Within r²SCAN+rVV10 shifted to the HSE06 gap, AgSc₅Te₈ [F4̄3m, #216] is found to have a direct absorption at 589 nm of 1.4 per μm and an efficiency of an ideal solar cell 0.5 μm thick by direct absorption of 19.3 %.
Within r²SCAN shifted to the HSE06 gap, ScIrZn₄ [F4̄3m, #216] is found to have a direct absorption at 589 nm of 35 per μm and an efficiency of an ideal solar cell 0.5 μm thick by direct absorption of 30.3 %.
Within r²SCAN+rVV10 shifted to the HSE06 gap, K2PtCl6-type (NH₄)₂ReBr₆ is found to have a direct absorption at 589 nm of 0.00 per μm and an efficiency of an ideal solar cell 0.5 μm thick by direct absorption of 3.5 %.
Within r²SCAN shifted to the HSE06 gap, AlCr₅Se₈ [F4̄3m, #216] is found to have a direct absorption at 589 nm of 36 per μm and an efficiency of an ideal solar cell 0.5 μm thick by direct absorption of 19.2 %.
silver astatide (AgAt) [F4̄3m, #216] was studied in r²SCAN+rVV10 shifted to the HSE06 gap, where its direct absorption at 589 nm equals 6.2 per μm and its efficiency of an ideal solar cell 0.5 μm thick by direct absorption equals 31.8 %.
Fr₂AgInBr₆ [Fm3̄m, #225] was studied in r²SCAN+rVV10 shifted to the HSE06 gap, where its direct absorption at 589 nm equals 0.78 per μm and its efficiency of an ideal solar cell 0.5 μm thick by direct absorption equals 15.2 %.
Within r²SCAN shifted to the HSE06 gap, half-Heusler HfNiSn [F-43m] is found to have a direct absorption at 589 nm of 52 per μm and an efficiency of an ideal solar cell 0.5 μm thick by direct absorption of 5.0 %.
Cu2O [Pn-3m] was studied in r²SCAN shifted to the HSE06 gap, where its direct absorption at 589 nm equals 0.00 per μm and its efficiency of an ideal solar cell 0.5 μm thick by direct absorption equals 6.9 %.
Rb₂KWF₆ [Fm3̄m, #225] was studied in r²SCAN+U shifted to the HSE06 gap, where its direct absorption at 589 nm equals 0.00 per μm and its efficiency of an ideal solar cell 0.5 μm thick by direct absorption equals 0.1 %.
Within r²SCAN+rVV10 shifted to the HSE06 gap, Sn₃As₄ [P4̄3m, #215] is found to have a direct absorption at 589 nm of 27 per μm and an efficiency of an ideal solar cell 0.5 μm thick by direct absorption of 28.9 %.
Li₃NbS₄ [I4̄3m, #217] was studied in r²SCAN shifted to the HSE06 gap, where its direct absorption at 589 nm equals 0.00 per μm and its efficiency of an ideal solar cell 0.5 μm thick by direct absorption equals 15.0 %.
Ba2LaOsO6 [Fm-3m] was studied in r²SCAN shifted to the HSE06 gap, where its direct absorption at 589 nm equals 0.00 per μm and its efficiency of an ideal solar cell 0.5 μm thick by direct absorption equals 5.0 %.
K₄PbPu₃O₁₂ [Im3̄m, #229] was studied in r²SCAN shifted to the HSE06 gap, where its direct absorption at 589 nm equals 0.00 per μm and its efficiency of an ideal solar cell 0.5 μm thick by direct absorption equals 15.6 %.
Within r²SCAN+U shifted to the HSE06 gap, TiVF6 [Fm-3m] is found to have a direct absorption at 589 nm of 32 per μm and an efficiency of an ideal solar cell 0.5 μm thick by direct absorption of 24.7 %.
Fr₂PuBr₆ [Fm3̄m, #225] was studied in r²SCAN+rVV10 shifted to the HSE06 gap, where its direct absorption at 589 nm equals 0.00 per μm and its efficiency of an ideal solar cell 0.5 μm thick by direct absorption equals 7.5 %.
Within r²SCAN shifted to the HSE06 gap, Tl₂CuRhF₆ [Fm3̄m, #225] is found to have a direct absorption at 589 nm of 46 per μm and an efficiency of an ideal solar cell 0.5 μm thick by direct absorption of 21.9 %.
Within r²SCAN shifted to the HSE06 gap, AgGaCr₄S₈ [F4̄3m, #216] is found to have a direct absorption at 589 nm of 1.3 per μm and an efficiency of an ideal solar cell 0.5 μm thick by direct absorption of 21.7 %.
ScMgIrSn [F4̄3m, #216] was studied in r²SCAN shifted to the HSE06 gap, where its direct absorption at 589 nm equals 35 per μm and its efficiency of an ideal solar cell 0.5 μm thick by direct absorption equals 21.0 %.
half-Heusler titanium nickel tin was studied in r²SCAN shifted to the HSE06 gap, where its direct absorption at 589 nm equals 63 per μm and its efficiency of an ideal solar cell 0.5 μm thick by direct absorption equals 7.3 %.
Within r²SCAN shifted to the HSE06 gap + spin-orbit coupling, TaAu₃Po₄ [P4̄3m, #215] is found to have a direct absorption at 589 nm of 32 per μm and an efficiency of an ideal solar cell 0.5 μm thick by direct absorption of 17.8 %.
Within r²SCAN shifted to the HSE06 gap, ZrPtSn [F-43m] is found to have a direct absorption at 589 nm of 0.00 per μm and an efficiency of an ideal solar cell 0.5 μm thick by direct absorption of 10.1 %.
Within r²SCAN shifted to the HSE06 gap, TiRhBi [F-43m] is found to have a direct absorption at 589 nm of 11 per μm and an efficiency of an ideal solar cell 0.5 μm thick by direct absorption of 11.7 %.
PtSnS [P2₁3, #198] was studied in r²SCAN shifted to the HSE06 gap, where its direct absorption at 589 nm equals 33 per μm and its efficiency of an ideal solar cell 0.5 μm thick by direct absorption equals 22.8 %.
erlichmanite (osmium disulfide) was studied in r²SCAN shifted to the HSE06 gap + spin-orbit coupling, where its direct absorption at 589 nm equals 1.7 per μm and its efficiency of an ideal solar cell 0.5 μm thick by direct absorption equals 13.1 %.
Within r²SCAN+rVV10 shifted to the HSE06 gap, ordered In₀.₈₇₅Al₀.₁₂₅As [F4̄3m, #216] is found to have a direct absorption at 589 nm of 8.6 per μm and an efficiency of an ideal solar cell 0.5 μm thick by direct absorption of 21.8 %.
CrPS [P2₁3, #198] was studied in r²SCAN shifted to the HSE06 gap, where its direct absorption at 589 nm equals 0.00 per μm and its efficiency of an ideal solar cell 0.5 μm thick by direct absorption equals 12.5 %.
Cs3NbPo4 [I-43m] was studied in r²SCAN+rVV10 shifted to the HSE06 gap, where its direct absorption at 589 nm equals 9.8 per μm and its efficiency of an ideal solar cell 0.5 μm thick by direct absorption equals 28.8 %.
Within r²SCAN shifted to the HSE06 gap, LiGaCr₄Se₈ [F4̄3m, #216] is found to have a direct absorption at 589 nm of 17 per μm and an efficiency of an ideal solar cell 0.5 μm thick by direct absorption of 13.4 %.
Within r²SCAN shifted to the HSE06 gap, Sr2ScVO6 [Fm-3m] is found to have a direct absorption at 589 nm of 0.00 per μm and an efficiency of an ideal solar cell 0.5 μm thick by direct absorption of 4.5 %.
Within r²SCAN shifted to the HSE06 gap, CoScTe [F4̄3m, #216] is found to have a direct absorption at 589 nm of 25 per μm and an efficiency of an ideal solar cell 0.5 μm thick by direct absorption of 20.0 %.
Fr2RbPbF6 [Fm-3m] was studied in r²SCAN shifted to the HSE06 gap, where its direct absorption at 589 nm equals 0.00 per μm and its efficiency of an ideal solar cell 0.5 μm thick by direct absorption equals 4.3 %.
Within r²SCAN shifted to the HSE06 gap, K4BiTa3O12 [Im-3m] is found to have a direct absorption at 589 nm of 0.00 per μm and an efficiency of an ideal solar cell 0.5 μm thick by direct absorption of 2.0 %.